Calculated properties

the reaction AlH(CH3)Cl* → Al(CH3)Cl* + H* on Al-terminated NiAl(100) was studied in RPBE//rev-vdW-DF2, where its activation barrier from the adsorbed reactant equals 0.35 eV and its energy of the transition state relative to the gas-phase reactant equals -1.51 eV. Within ωB97M-V/SMD//B3LYP-D4, the aqueous cleavage of the Zn-O bond of Zn(OH)(H2O)2-OZn(OH)(H2O)2 (a cluster model of an oxide of In, Ga, Zn or Sn, such as IGZO or ITO) by HO2⁻ (keeping its O-O bond) (3 additional explicit water molecules, 1 M etchant, pathway in which the metal first binds the incoming group) (remark: this method missed its lab check; includes the metal's uptake of water; the metal may hold too few waters; forms with a further bridge, which can be much lower, were left out) is found to have an electronic energy of the first transition state relative to the separated reactants (Zn-O forms and H transfer) of -99.4 kJ/mol. Within HSE06 (relaxed in HSE06), a substitutional fluorine impurity (F_O) in amorphous In<sub>2</sub>O<sub>3</sub> (O site originally coordinated by four In atoms at 2.12, 2.13, 2.26 and 2.36 Å) (remark: a learned potential made the glass; not checked against measurements; one site in one model) is found to have a Fermi level, counted upwards from the conduction band minimum, at which the ion takes two electrons and parts into a neutral O vacancy and a distant ion (charge +1) of 0.65 eV. solid Ni(C11H25NPS)2 (C11H25NPS has SMILES CC(C)N=P([S-])(C(C)(C)C)C(C)(C)C) (molecular crystal, space group P21/c, Z = 4 in the primitive cell) was studied in PBE0-D4//rev-vdW-DF2 (remark: the same calculation in rev-vdW-DF2 missed its lab check on differences between like compounds), where its static sublimation energy (no vibrations) equals 125.4 kJ/mol, its sublimation enthalpy at 298 K (estimated as the static energy minus 2RT) equals 120.4 kJ/mol and its D4 dispersion part of the static sublimation energy equals 145.7 kJ/mol. Within r²SCAN-D4//ωB97X-D3(BJ), the gas-phase dissociative ionization e⁻ + W(O)Et4 → W(O)Et3 + C2H5⁺ + 2 e⁻ (remark: not checked against measurements) is found to have a thermochemical threshold energy at 0 K of 9.99 eV. A Pt<sub>Al</sub> center in alpha-alumina (R-3c) (charge +2, spin 1/2, about C1 symmetry, nucleus: O with 4 Al at 1.84 to 2.05 Å, 3.46 Å from the atom with the most spin) was studied in HSE06, where its isotropic ¹⁷O hyperfine coupling a equals -3.99 MHz, its axial ¹⁷O hyperfine coupling b (A∥ = a + 2b) equals -5.71 MHz, its quadrupole coupling eQVzz/h of ¹⁷O equals 2.49 MHz, its field-gradient asymmetry η equals 0.53, its net spin on the atom (in its Voronoi cell) equals 0.031 electrons and its net s spin on the atom (in its PAW sphere) equals 0.001 electrons. Within harmonic transition-state theory on optB88-vdW//rev-vdW-DF2, the reaction Co(tmeda)Cl2* → Co(CH3N(CH3)CH2CHN(CH3)CH3)Cl2* + H* on Si-terminated CoSi2(111) precovered with 8.1 H per nm² (1.49 nm² cell, tmeda: tetramethylethylenediamine) (remark: the same calculation in rev-vdW-DF2 missed its lab check on clean surfaces' barriers; the layer has a lower arrangement that the search missed; the barrier may be too low, as DFT didn't follow the whole path; may be too fast, as any rise to the separated fragments isn't counted) is found to have a log10 of the reaction probability per collision from the gas (300 °C, if the layer doesn't block it) of 0.0. A Rh<sub>Si</sub> center in silicon carbodiimide nitride (Aea2) was studied in DD-RSH-CAM (remark: less sure for a partly filled d or f shell), where its transition level above valence band (+1/0) equals 1.35 eV, its transition level below conduction band (+1/0) equals 6.11 eV, its transition level above valence band (0/-1) equals 2.68 eV, its transition level below conduction band (0/-1) equals 4.78 eV, its transition level above valence band (-1/-2) equals 4.15 eV and its transition level below conduction band (-1/-2) equals 3.31 eV. Within r²SCAN+rVV10, the reaction Al-O + CH3OH → Al-OCH3 + H-O of one molecule with one Al-O bond in LaAlO<sub>3</sub> glass (at one typical 1.72 Å bond of the attacked AlO4 unit, leaving O shared by 1 Al and 2 La, its other bonds at 127° and 127° to this one) (remark: a learned potential made the glass; the molecule splits at another bond first; the attacked bond doesn't fully break) is found to have a theoretical gap of the cell at Γ (in the product) of 4.18 eV. the reaction Rh(MeCp)(chd)* → Rh(cyclo[C(CH2)CHCHCHCH])(chd)* + H* on Rh(111) precovered with 5.7 NH per nm² (1.57 nm² cell, chd: 1,3-cyclohexadiene) was studied in rev-vdW-DF2 (remark: this method missed its lab check on clean surfaces' barriers; the barrier may be far too high, as the path may not begin at the reactant's lowest pose; it binds differently on the clean surface), where its energy of the transition state less that on the clean surface, both relative to the gas equals 1.26 eV. Within DD-r²SCAN, a Sb<sub>Hf</sub> center in hafnon (hafnium silicate) (total spin moment of 1 μB in the -2 charge state and 0 μB in the -3 charge state) (remark: one charge is never the lowest (negative U)) is found to have a mass-weighted displacement ΔQ between the charge states (-2/-3) of 10.51 amu^½ Å and a largest displacement of an atom between the charge states (-2/-3) of 1.38 Å. Within r²SCAN+rVV10 on rescaled r²SCAN geometries, interstitial fluorine (F<sub>i</sub>) diffusion in zirconium disilicide (Cmcm) (remark: not checked against measurements) is found to have a migration barrier for diffusion in three dimensions (without zero-point energy) of 1.47 eV and a migration barrier for diffusion in three dimensions (with zero-point energy from r2SCAN) of 1.45 eV. Vacancy-assisted tin migration in iridium monosilicide (Pnma) (substitutional on the Si site, paired with a Si vacancy, b < a < c setting) was studied in optB86b-vdW on r²SCAN geometries (remark: the same calculation in r2SCAN missed its lab check; an upper bound), where its activation energy of diffusion at a fixed vacancy concentration equals 1.05 eV. Within r2SCAN, a Zn atom (with a share of the trapped electrons; neighbours O at 1.98, 2.04 and 2.09 Å; nearest metal Ga at 2.35 Å; 1.25 Å from the defect) at an O vacancy with one H 4.1 Å away (charge -1; as H on metal; the missing O was bonded to 2 Ga and 1 Zn; the metals nearest to the vacant site are Zn at 1.3 Å, Ga at 1.4 Å, Ga at 2.5 Å, Ga at 3.3 Å and Ga at 3.7 Å) in Ga-Zn-O in the amorphous phase (Ga:Zn at. ratio 2:1) (remark: not checked against measurements; a learned potential made the glass; metals trap two of the electrons; includes a lasting rearrangement of the glass; without the cell's charged background, about 0.2 eV higher per unit of positive charge; with the core hole its sign may differ) is found to have an initial-state Zn 1s binding-energy shift (relative to its element's mean in the defect-free film) of -0.03 eV and an initial-state Zn 1s binding-energy shift (relative to the same atom without the defect) of 0.12 eV. The Al<sub>Hf</sub>–Ga<sub>Hf</sub> complex in ordered Hf<sub>0.5</sub>Zr<sub>0.5</sub>O<sub>2</sub> (Pc) (ferroelectric orthorhombic phase with alternating (001) planes of Hf and Zr, q = -1, S = 1/2, near-C1 symmetry) was studied in HSE06 (remark: this charge is never the stable one), where its net spin on all the Al atoms equals -0.01 electrons, its net spin on all the Ga atoms equals 0.00 electrons, its net spin on all the Hf atoms equals 0.00 electrons, its net spin on all the O atoms equals 1.02 electrons and its net spin on all the Zr atoms equals -0.01 electrons. CH<sub>3</sub> adsorbed on F-precovered (13.0 nm⁻²) Al-terminated RuAl(100) (periodic surface cell of 1.07 square nanometres) was studied in optB88-vdW//rev-vdW-DF2 (remark: the same calculation in rev-vdW-DF2 missed its lab check on clean surfaces; the surface itself rearranges; the layer rearranges into a higher form than its reference, and a lower one may exist), where its adsorption energy (negative if bound) equals -1.46 eV and its change in adsorption energy from the clean surface (positive if weaker) equals 0.92 eV.